Calculated properties

## In6P2As3Sb (P3m1), neutral Sb-on-In antisite (site 3 of 6), 36-atom cell
PBEsol results
N(E) within ~0.4 eV of EF: 0.465 states/eV per atom

## (11-20)-oriented SrMgAuAg surface (R3m), film thickness 7.0 Å
PBEsol results
remark: doubtful
N(E) within ~0.2 eV of EF: 0.453 states/eV per atom

## Y2Mo2Ge2C, (100)-oriented film, roughly 9 angstroms thick, using the ordered phase's crystallographic axes, outermost molybdenum atoms replaced by niobium
BEEF-vdW results
N(E) within ~0.2 eV of EF: 0.645 states/eV per atom

## (001)-oriented Au4Si surface (C2221), film thickness 3.9 Å
r2SCAN results
mean nearest-neighbor separation: 2.556 angstrom
separation of the film's two opposite outermost atomic planes: 2.781 angstrom
min. internuclear distance: 2.436 angstrom

## SrCu2O2 (I41/amd), rhodium substituting for copper (Rh_Cu), 1/12 substitution
PBE0 results
remark: doubtful
computed largest energy gap near the Fermi level: 1.856 eV
computed HOMO-LUMO gap: 1.856 eV
net μ_spin per cell: 2 μB
maximum local spin moment: 1.102 μB
observed: undoped SrCu2O2 (I41/amd): band gap 3.3 eV (298 K)

## VIr3 (Pm-3m), In substituting for V, 1 in 8
PBEsol results
substitution energy E_sub: 1.89 eV

## (100)-oriented U2Ir2In surface (P4/mbm), film thickness 7.6 Å
r2SCAN results
N(E) within ~0.2 eV of EF: 1.111 states/eV per atom
spin polarization near the Fermi level: 66.03 %
maximum local spin moment: 2.485 μB

## (110)-oriented Sn5Te6 surface (C2/m), film thickness 18.6 Å
r²SCAN+D3(BJ)-ATM results
surface energy σ: 0.30 J/m2

## D022 TiAl3 (I4/mmm), vanadium substituting for aluminum (site 2 of 2), 1/27 substitution
HSE06 results
substitution energy E_sub: 1.21 eV

## VRu3, (111)-oriented film, thickness of about 9 Å, with substitution of the outermost Ru by Ni
MS-B86bl results
computed bandgap: 0.00 eV

## Fe4Ni (R-3m), (10-11) surface, 8.4 Å film
r²SCAN+rVV10 results
N(E) within ~0.2 eV of EF: 0.861 states/eV per atom
spin polarization near the Fermi level: -67.29 %
maximum local spin moment: 3.111 μB

## (10-10)-oriented GaSiO3 surface (P-31m), film thickness 8.1 Å
MS-B86bl results
remark: doubtful: it includes the strain energy of another functional's geometry
surface energy σ: 1.08 J/m2

## Ni35Si (P-6m2)
PBEsol results
cell parameter a: 7.336 angstrom
unit-cell edge length c: 8.035 angstrom

## Ga4NAs2Sb (I-42m)
r²SCAN+D3(BJ)-ATM results
computed minimum direct band gap: 0.675 eV

## TaMo3Se4Te4 (P1)
r²SCAN+SOC results
N(E) within ~0.4 eV of EF: 0.322 states/eV per atom

## YZrN2 (R-3m)
r2SCAN results
N(E) within ~0.4 eV of EF: 0.218 states/eV per atom

## (010)-oriented K5H3F2 surface (C2/m), film thickness 3.8 Å
MS1 results
computed bandgap: 3.11 eV

## Bi3As5Te6 (Pm)
PET-OMat-S+D3(BJ) (machine-learned potential) results
average volume per atom: 28.5 Å³ per atom

## Au6Sn2Bi (C2/c)
PBEsol results
N(E) within ~0.4 eV of EF: 0.353 states/eV per atom

## (11-20)-oriented IrCu3 surface (R-3m), film thickness 7.8 Å
PBEsol results
computed bandgap: 0.00 eV

## ZnCd7SeTe7 (Pmm2)
r2SCAN results
threshold energy for strong absorption (10 per micrometer): 2.481 eV
optical reflectivity at a wavelength of 589 nm: 25.83 %
refractive index at 589 nm: 3.046
refractive index at 193 nm: 1.779

## Hf2TiN3 (P21/m), sulfur substituting for nitrogen (S_N) (next to 5 Hf and 1 Ti), 1/12 substitution
PBEsol results
N(E) within ~0.4 eV of EF: 0.361 states/eV per atom

## RuPtZnAl (F-43m)
r²SCAN+SOC results
ΔEf: -0.66 eV/atom

## SrAs3 (C2/m)
rMS-RPBEl results
N(E) within ~0.4 eV of EF: 0.097 states/eV per atom